DFT results

Compound & Space group & Case & Theory & E_vac − E_F [eV] & experimental value \\
\hline
intermetallic Ca2ScPd3 & - & thin film exposing the (101) face, about 10 Å thick (on the ordered crystal's own axes), with Sr for the outermost Ca & r2SCAN meta-GGA & 2.97 & - \\
(010)-oriented Ba6O5F surface & #12 & 11.6 Å film & r2SCAN meta-GGA & 2.55 & - \\
(100)-oriented intermetallic V5Mo surface & #65 & 4.2 Å film & r2SCAN meta-GGA & 4.64 & - \\
Sr3Au2Sn2 & C2/m & (001) surface, 7.6 Å film & optPBE-vdW & 3.36 & - \\
(11-20)-oriented intermetallic Rh3Cu surface & #166 & 8.0 Å film & DFT (PBEsol) & 4.54 & - \\
Ni3In & I4/mmm & (100) surface, 7.5 Å film & DFT (PBEsol) & 4.69 & - \\
(10-10)-oriented intermetallic Mg3Y3Au2Ga surface & #189 & 6.6 Å film & DFT (PBEsol) & 3.24 & - \\
chromium boride (CrB) & - & thin film exposing the (100) face, about 9 Å thick, with W for the outermost Cr & HSE06 hybrid DFT & 4.96 & - \\
(110)-oriented intermetallic Fe3Pt2Ni surface & #123 & 11.2 Å film & r2SCAN meta-GGA & 4.76 & - \\
(110)-oriented half-Heusler TaCoSn surface & #216 & 4.2 Å film & DFT (PBEsol) & 4.36 & - \\
(0001)-oriented intermetallic Rh3Al4 surface & #166 & 20.2 Å film & SCAN+rVV10 & 4.66 & - \\
Pt7Au2 & P-31m & (0001) surface, 20.6 Å film & DFT (PBEsol) & 5.85 & - \\
(100)-oriented paramontroseite VO2 surface & #62 & 13.9 Å film & r2SCAN meta-GGA & 5.94 & VO2 (P21/c): work function 4.81 eV \\
intermetallic HfCoAl2 & - & thin film exposing the (001) face, about 13 Å thick (on the ordered crystal's own axes), with Sn for the outermost Al & DFT (PBEsol) & 4.44 & - \\
strontium lanthanum platinum arsenide (SrLaPt2As2) & #164 & (11-20) slab, 6.4 Å film & BEEF-vdW & 4.09 & - \\
(100)-oriented ordered PtGe0.5Si0.5 surface & #51 & 7.3 Å film & DFT (PBEsol) & 5.03 & - \\